Simulation summary

vdW-DF2 gives the Hf1 Ir2 Y1 (110) surface (#123) (4.5-Å-thick slab) a density of states within about 0.2 eV of the Fermi level of 0.560 states/eV per atom.
HSE06 hybrid DFT gives Pd3 Rh2 (#166) a density of states within about 0.2 eV of the Fermi level of 1.108 states/eV per atom.
DFT (PBEsol) gives the MnP-type PtSi (110) surface (9.1-Å-thick slab) a density of states within about 0.2 eV of the Fermi level of 0.338 states/eV per atom.
r2SCAN+rVV10 gives the (0001) surface of Fe4Co3 (R-3m) (17.0 Å film) (remark: doubtful) a density of states within about 0.2 eV of the Fermi level of 0.359 states/eV per atom and a spin polarisation near the Fermi level of -36.96 %.
DFT (PBEsol) gives the (100) surface of WSi2C3 (Imm2) (7.6 Å film) a density of states within about 0.2 eV of the Fermi level of 0.286 states/eV per atom.
DFT-LDA predicts that the Ni4 Ti1 (110) surface (#87) (4.0-Å-thick slab) (remark: doubtful: the average over energy may be far from the value at the Fermi level itself, and can even change the other way) has a density of states within about 0.2 eV of the Fermi level of 1.460 states/eV per atom.
HSE06 hybrid DFT gives the (010) surface of AgCuAu2Sn2 (Cmme) (13.3 Å film) a density of states within about 0.2 eV of the Fermi level of 0.337 states/eV per atom.
vdW-DF2 gives the Ag2 Au6 Zn3 (001) surface (#12) (10.3-Å-thick slab) a density of states within about 0.2 eV of the Fermi level of 0.293 states/eV per atom.
r2SCAN meta-GGA gives the In1 Pd4 Y5 (101) surface (#123) (10.3-Å-thick slab) a density of states within about 0.2 eV of the Fermi level of 0.575 states/eV per atom.
r2SCAN meta-GGA gives the Ba1 P2 Rh1 Ru1 (100) surface (#119) (4.0-Å-thick slab) (remark: doubtful) a density of states within about 0.2 eV of the Fermi level of 0.618 states/eV per atom.
DFT-LDA predicts that the (111) surface of VRh3 (Pm-3m) (6.5 Å film) has a density of states within about 0.2 eV of the Fermi level of 1.148 states/eV per atom.
HISS predicts that the (001) surface of Ti3SiC (Pnma) (17.6 Å film) has a density of states within about 0.2 eV of the Fermi level of 0.457 states/eV per atom.